Computed values

slab model of the antipolar orthorhombic Pbca Hf$_{0.5}$Zr$_{0.5}$O$_{2}$ (001) surface (free-standing, 6 cation layers), Miller indices referred to a 10.0 × 5.2 × 5.1 Å cell, alternating Hf and Zr planes, under -1.5% biaxial strain, clean surfaces
functional: one-shot HSE06 on r2SCAN+rVV10 orbitals and geometries
remark: this method missed its lab check; the k-mesh can miss a band edge
depth of the bulk valence band maximum below the average of the two surface vacuum levels: 8.44 eV

M-phase (P21/c) HfO$_{2}$ (110) film with 12 layers of metal ions and vacuum on both sides, zero adsorbate coverage
functional: r2SCAN+rVV10
remark: the same calculation in HSE06 missed its lab check; the k-mesh can miss a band edge
depth of the bulk valence band maximum below the average of the two surface vacuum levels: 6.22 eV